Computed values

At the mBEEF level, orthorhombic FePt$_5$ (Cmmm) shows an electronic DOS in a window of about ±0.2 eV centered on the Fermi energy of 0.848 states/eV per atom, a spin polarization near the Fermi level of -8.03 % and a maximum spin magnetic moment on a single atom of 3.520 Bohr magnetons.

At the rigid-ion Morse (force field) level, TiGe2SiO8 (Cmmm) (remark: without LO-TO splitting) shows a highest-frequency Γ mode without LO–TO splitting of 968 1/cm.

According to PET-OMat-S (machine-learned potential), orthorhombic Ta$_3$VIr$_2$ (Fmm2) has an E$_{form}$ of -0.3 eV/atom.

At the PBEsol level, SrLiP (P63/mmc) shows a bulk modulus K of 48 GPa.

At the r²SCAN level, orthorhombic LiAgCu$_4$Ga$_2$S$_8$ (Amm2) (-1% (010) biaxial strain) shows a lattice constant a of 7.559 Å, a cell parameter along the b axis of 7.737 Å, a c lattice constant of 10.23 Å, a crystallographic density D$_x$ of 4.245 g/cm3, an average nearest-neighbour interatomic distance of 2.276 Å and a shortest Ga nearest-neighbour distance of 2.255 Å.

According to PBEsol, tetragonal Ba$_2$CoF$_6$ (I4/mmm) has a magnetization M of 0.3 μ_B/atom.

According to rSCAN, GaB2As3 (Imm2) has a calculated energy band gap of 0.7 eV.

According to GW (G₀W₀@r2SCAN), triclinic SbPS$_2$Se$_2$ (P1) has a calculated energy band gap of 1.8 eV.

At the r²SCAN level, Ag4InGaAl2S8 (Amm2) shows a median optical transition energy E$_{med}$ of 6.400 eV.

According to PBEsol+D3, BaN6 (P21/m) has an E$_{form}$ of -0.5 eV/atom. Measurements on BaN6 (P21/m) find a formation enthalpy of -5.3 kcal/mol.

According to r²SCAN, tetragonal Ti$_4$FeRh (P4/mmm) (under uniaxial strain of -0.5% in the [110] direction) has an atomic volume of 15 Å3/atom.

At the HSE06 level, rhombohedral BeHg$_4$S$_5$ (R3m) shows a calculated energy band gap of 0.8 eV.